antifluorite K₂Te, -1% biaxial strain in the (110) plane by MACE-MPA-0 (machine-learned potential) -> strain energy 0.794 meV atom⁻¹, direction-averaged in-plane stress σ_ip (positive for tension) -0.275 GPa
rhombohedral MoSeTe (space group R3m), +2.4% biaxial strain in the (0001) plane by DFT (LDA) -> strain energy 14.34 meV atom⁻¹, direction-averaged in-plane stress σ_ip (positive for tension) 4.223 GPa
MgSn₂O₃, atomically thin sheet, +2% uniaxial strain along a shortest lattice vector by PET-OMAD-S (machine-learned potential) -> strain energy 3.445 meV atom⁻¹, σ_2D (uniaxial, tensile positive) 1.472 N/m
orthorhombic InAl₅Sb₆ (space group C222), +3.6% uniaxial strain along [100] by DFT-PBEsol -> strain energy 6.298 meV atom⁻¹, σ_uniaxial (tensile > 0) 1.943 GPa
willemite-II Si3N4 (space group I-43d), +2% biaxial strain in the (001) plane by DFT-PBE -> strain energy 8.794 meV atom⁻¹, direction-averaged in-plane stress σ_ip (positive for tension) 7.358 GPa
orthorhombic BaCu₂SnSe₄ (space group Ama2), -2.4% biaxial strain in the (100) plane, other dimensions held by PET-OMAD-S (machine-learned potential) -> strain energy 7.991 meV atom⁻¹, direction-averaged in-plane stress σ_ip (positive for tension) -2.157 GPa
trigonal Pt₂HgTe₃ (space group P-3m1), -3% biaxial strain in the (0001) plane by MACE-MPA-0 (machine-learned potential) -> strain energy 13.62 meV atom⁻¹, direction-averaged in-plane stress σ_ip (positive for tension) -2.627 GPa
orthorhombic Ag₅CuSn₂ (space group Pmm2), -2% biaxial strain in the (010) plane by vdW-DF-cx (remark: doubtful) -> strain energy 6.629 meV atom⁻¹
Co5Pd (space group Amm2), +3% biaxial strain in the (001) plane by MEAM (force field) -> strain energy 24.28 meV atom⁻¹, direction-averaged in-plane stress σ_ip (positive for tension) 10.34 GPa
rhombohedral BaHgO₂ (space group R-3m), +2.4% uniaxial strain along [1-100] by DFT (LDA) -> strain energy 1.494 meV atom⁻¹, σ_uniaxial (tensile > 0) 0.950 GPa
Cd3Hg2Zn2Te7 (space group R3m), +2.25% biaxial strain in the (0001) plane, other dimensions held by PW91 -> strain energy 9.397 meV atom⁻¹, direction-averaged in-plane stress σ_ip (positive for tension) 1.896 GPa
cubic perovskite SrNbO₃, -0.5% uniaxial strain along [110] by PET-OMAD-S (machine-learned potential) -> strain energy 0.175 meV atom⁻¹, σ_uniaxial (tensile > 0) -0.851 GPa
rhombohedral TiSi₃O₈ (space group R3m), +2.25% shear strain between [0001] and [1-100] by rigid-ion Morse (force field) -> strain energy -0.149 meV atom⁻¹, σ_shear 0.891 GPa
monoclinic ordered Cd₀.₅Zn₀.₅Se₀.₇₅Te₀.₂₅ (space group Cm), -3% biaxial strain in the (001) plane by DFT-r2SCAN -> strain energy 11.94 meV atom⁻¹, direction-averaged in-plane stress σ_ip (positive for tension) -2.306 GPa
CaCO3 (space group Pnma), +2% biaxial strain in the (010) plane, other dimensions held by PET-OMat-S (machine-learned potential) -> strain energy 4.222 meV atom⁻¹, direction-averaged in-plane stress σ_ip (positive for tension) 2.483 GPa
orthorhombic ordered Sn₀.₇₅Ge₀.₂₅O₂ (space group Cmmm), -1% uniaxial strain along [010] by rigid-ion Morse (force field) -> strain energy 1.541 meV atom⁻¹, σ_uniaxial (tensile > 0) -4.432 GPa
monoclinic ordered Zr₀.₅Ti₀.₅Cl₄ (space group P2), +1% biaxial strain in the (001) plane by PBE+D3(BJ) -> strain energy 0.273 meV atom⁻¹, direction-averaged in-plane stress σ_ip (positive for tension) 0.353 GPa
rhombohedral Sb₂STe₂ (space group R3m), +1.5% biaxial strain in the (0001) plane by PBE+D3(BJ) -> strain energy 3.108 meV atom⁻¹, direction-averaged in-plane stress σ_ip (positive for tension) 1.150 GPa
Ni2Cu2N (space group P4/mmm), +0.8% uniaxial strain along [110] by SevenNet-l3i5 (machine-learned potential) -> strain energy 0.165 meV atom⁻¹, σ_uniaxial (tensile > 0) 0.617 GPa
B2 WMo (space group Pm-3m), +1.5% biaxial strain in the (001) plane by PET-MAD-S 1.6 (machine-learned potential) -> strain energy 8.051 meV atom⁻¹, direction-averaged in-plane stress σ_ip (positive for tension) 5.572 GPa
monoclinic Ti₃NiSi₄ (space group Pm), +2.25% biaxial strain in the (001) plane by PET-MAD-S 1.6 (machine-learned potential) -> strain energy 8.564 meV atom⁻¹, direction-averaged in-plane stress σ_ip (positive for tension) 3.845 GPa
rhombohedral Ga₃Al₂N₂As₃ (space group R3m), -2.25% uniaxial strain along [0001] by MACE-MPA-0 (machine-learned potential) -> strain energy 4.184 meV atom⁻¹, σ_uniaxial (tensile > 0) -3.240 GPa
orthorhombic KAuS₅ (space group Ibam), +3.6% shear strain between [010] and [001] by DFT-PBE -> strain energy 0.439 meV atom⁻¹, σ_shear 0.144 GPa
AgCuGa2Se4 (space group I-4), -2% biaxial strain in the (001) plane by PET-MAD-S 1.6 (machine-learned potential) -> strain energy 3.749 meV atom⁻¹, direction-averaged in-plane stress σ_ip (positive for tension) -1.306 GPa
L10-ordered FePt, -1% biaxial strain in the (001) plane by SevenNet-0 (machine-learned potential) -> strain energy 2.259 meV atom⁻¹, direction-averaged in-plane stress σ_ip (positive for tension) -2.677 GPa
trigonal Ge₂SbScTe₅ (space group P3m1), +1.2% biaxial strain in the (0001) plane by rVV10 -> strain energy 1.854 meV atom⁻¹, direction-averaged in-plane stress σ_ip (positive for tension) 0.913 GPa
hexagonal CaZn₂ (space group P6/mmm), -2% biaxial strain in the (0001) plane by DFT-r2SCAN (remark: doubtful) -> strain energy 3.821 meV atom⁻¹
rhombohedral Hf₃ZrCN₃ (space group R3m), +1% uniaxial strain along [0001], other dimensions held by PET-OMat-S (machine-learned potential) -> strain energy 1.459 meV atom⁻¹, σ_uniaxial (tensile > 0) 3.857 GPa
monoclinic MgCdZnO₃ (space group Cm), +1% biaxial strain in the (001) plane by DFT (LDA) -> strain energy 1.102 meV atom⁻¹, direction-averaged in-plane stress σ_ip (positive for tension) 1.363 GPa
tetragonal ordered Cs₀.₅Rb₀.₅Cl (space group P4/mmm), +2% biaxial strain in the (001) plane by PET-MAD-S 1.6 (machine-learned potential) -> strain energy 3.767 meV atom⁻¹, direction-averaged in-plane stress σ_ip (positive for tension) 0.878 GPa
monoclinic NbMo₃As₄ (space group Pm), -0.5% biaxial strain in the (001) plane by PET-MAD-S 1.6 (machine-learned potential) -> strain energy 0.468 meV atom⁻¹, direction-averaged in-plane stress σ_ip (positive for tension) -0.886 GPa
tetragonal Ba₈Sb₄OH₂ (space group I4/mmm), +2.4% biaxial strain in the (001) plane by PET-OMat-S (machine-learned potential) -> strain energy 8.370 meV atom⁻¹, direction-averaged in-plane stress σ_ip (positive for tension) 1.478 GPa